{"compound": "vacancy-ordered double perovskite Cs₂HfI₆", "system": "carriers: both", "method": "a calculation of masses (PBEsol's bands fitted to HSE06's, with spin-orbit coupling)", "minimum vertical separation between the two lowest conduction bands near the CBM (HSE06) [eV]": 0.00, "average hole effective mass (HSE06) [mₑ]": 1.13, "minimum effective mass of holes over all directions at the HSE06 level [mₑ]": 1.13, "HSE06 hole effective mass along the heaviest direction [mₑ]": 1.13, "hole density-of-states effective mass (HSE06) [mₑ]": 1.90, "assured hole density-of-states effective mass (HSE06) [mₑ]": 1.90}
{"compound": "Th8C", "space_group": "Fm-3m", "method": "r2SCAN", "ρ_calc [g/cc]": 11.64, "cohesive energy of the solid [eV per atom]": 6.19}